Computed values

compound & space group & case & measured & functional & remark & result \\
\hline
AuTa4 & Fmmm, #69 & - & - & DFT (PBEsol) & without LO-TO splitting & highest optical phonon frequency at Γ 162 cm^-1 \\
ZnPbF6 & R-3 & - & a = 5.21, c = 14.15 Å (LiSbF6 type, 298 K) & DFT (PBEsol) & - & lattice constant a 5.275 angstrom; cell length c 14.24 angstrom; ρ_calc 5.611 g/cc; mean nearest-neighbour distance 2.024 angstrom; smallest interatomic separation 2.014 angstrom \\
CoCu5Ni4 & C2/m, #12 & - & - & MACE-MPA-0 (machine-learned potential) & without LO-TO splitting & highest optical phonon frequency at Γ 250 cm^-1 \\
RhSi2 & Cmce, #64 & - & - & DFT (r2SCAN) & doubtful & D(E) averaged from about 0.4 eV below to about 0.4 eV above E_F 0.303 states/eV per atom \\
Cu2In3Mg3Rh (10-10) & P-62m, #189 & 19.7 Å thick & - & DFT (r2SCAN) & - & mean nearest-neighbour distance 2.710 angstrom; film thickness (nucleus to nucleus) 18.32 angstrom; smallest interatomic separation 2.617 angstrom \\
O3VZn (0 0 1) & Pnma, #62 & 7.5 Å thick & - & DFT (r2SCAN) & - & mean nearest-neighbour distance 1.862 angstrom; film thickness (nucleus to nucleus) 6.744 angstrom; smallest interatomic separation 1.669 angstrom \\
Au2Ge2Sr3 (0 0 1) & C2/m, #12 & 7.2 Å thick & - & optPBE-vdW & - & work function Φ 3.08 eV \\
GaSi2Y2 & P4/mbm, #127 & - & - & mBEEF & - & D(E) averaged from about 0.4 eV below to about 0.4 eV above E_F 0.349 states/eV per atom \\
Al2C3N3Ti8 & P-3m1, #164 & Al-site Ga (Ga_Al), x_Ga = 25% & - & DFT (r2SCAN) & - & D(E) averaged from about 0.4 eV below to about 0.4 eV above E_F 0.312 states/eV per atom \\
Ta5Mo4Co & P4/mmm & - & - & DFT (PBEsol) & - & average volume per atom 15.9 Å³ per atom \\
Hf2TiN3 & P21/m & (100) surface, 10.8 Å film & - & DFT (r2SCAN) & - & specific surface energy 2.62 J m⁻² \\
CdS2SeZn2 (10-10) & P63mc, #186 & 6.8 Å thick & - & hybrid DFT (HSE06) & - & mean nearest-neighbour distance 2.351 angstrom; film thickness (nucleus to nucleus) 5.313 angstrom; smallest interatomic separation 2.219 angstrom \\
Rb2LiCrI6 & - & (10-10) film, about 14 Å thick (on the ordered crystal's own axes), with Br for the outermost I & - & DFT (r2SCAN) & - & E_vac − E_VBM 5.40 eV \\
AlCuNiTi (1 1 0) & F-43m, #216 & 6.2 Å thick & - & DFT (r2SCAN) & - & work function Φ 4.37 eV \\
Ba2CaSr6 (1 1 0) & C2/m, #12 & 10.8 Å thick & - & r2SCAN+SOC & doubtful: it includes the strain energy of another functional's geometry & specific surface energy 0.42 J m⁻² \\
ordered Mg0.5Zn1.5RhSi & P3m1, #156 & Si-site Bi (Bi_Si) (site 1 of 2), on 1 of 8 sublattice sites & - & DFT (PBEsol) & - & substitution energy 2.09 eV \\
As3Ti4 & I-43d, #220 & As-site Ga (Ga_As), on 1 of 12 sublattice sites & - & DFT (PBEsol) & - & D(E) averaged from about 0.4 eV below to about 0.4 eV above E_F 0.728 states/eV per atom \\
Ga3Hf4V & I4/mcm, #140 & - & - & DFT (PBEsol) & - & second-order elastic constant C33 226.3 GPa; second-order elastic constant C44 41.87 GPa; ν (Hill average) 0.306; polycrystalline longitudinal sound velocity 4.326 km s⁻¹; isotropic aggregate V_S 2.285 km s⁻¹; Debye temperature from elastic constants 292.3 K \\
La3Mn4Sn4 & Immm, #71 & - & - & hybrid DFT (HSE06) & not the ground state & net magnetization 1.55 μB per atom \\
Rh2YZn4 (1 0 0) & P42/mnm, #136 & 7.4 Å thick & - & PET-OMat-S (machine-learned potential) & - & specific surface energy 1.34 J m⁻² \\
AgCu6Ni & Pm, #6 & neutral B interstitial (B_i), simulation box of 32 atoms & - & hybrid DFT (HSE06) & - & D(E) averaged from about 0.4 eV below to about 0.4 eV above E_F 0.251 states/eV per atom \\
Au4MgTi (1 1 0) & P4/mmm, #123 & 9.6 Å thick & - & hybrid DFT (HSE06) & - & work function Φ 4.46 eV \\
ullmannite-type IrSbSe & P213 & - & - & GW (G0W0@r2SCAN) & - & theoretical E_g (direct) 2.034 eV \\
Cu3Sn & P63/mmc, #194 & Sn-site Mg (Mg_Sn), on 1 of 6 sublattice sites & - & rMS-RPBEl & - & D(E) averaged from about 0.4 eV below to about 0.4 eV above E_F 0.288 states/eV per atom \\
germanium (1 0 0) & P43212, #96 & slab thickness 11.9 Å, H-passivated & - & DFT (PBEsol) & - & γ (relative to bulk and molecular H2) 0.494 J m⁻² \\
Ag3Co5Ni4 & Cm, #8 & - & - & DFT (r2SCAN) & doubtful: it relaxed to a cell whose proportions differ from the given one's by over 8% & formation energy from the elements 0.22 eV/atom \\
Bi6LaY5 & C2/m, #12 & - & - & DFT (r2SCAN) & - & D(E) averaged from about 0.4 eV below to about 0.4 eV above E_F 0.119 states/eV per atom \\
RuH & Fm-3m & Mn substituting for Ru, 1 in 16 & - & MACE-MPA-0 (machine-learned potential) & - & substitution energy -0.56 eV \\
tetragonal yttrium oxide chloride & - & neutral Y vacancy (V_Y), simulation box of 24 atoms & - & hybrid DFT (HSE06) & - & theoretical maximum gap around the Fermi energy 3.829 eV; theoretical E_LUMO − E_HOMO 0.644 eV; net spin magnetization integrated over the cell 3 μB; maximum atom-resolved spin moment 0.571 μB \\
Hf2Sn (1 0 0) & I4/mcm, #140 & 13.6 Å thick & - & PET-OMAD-S (machine-learned potential) & - & specific surface energy 2.02 J m⁻² \\
LaScI2Br2 & Pm & - & - & vdW-DF-C09 & - & average volume per atom 31.9 Å³ per atom \\
O6Ta2V & P42/mnm, #136 & vanadium-site Sn (Sn_V), on 1 of 4 sublattice sites & - & PBEsol+DMFT & not the ground state & largest local d moment surviving at long times in the paramagnet 2.905 μB; maximum equal-time d-shell moment 3.001 μB \\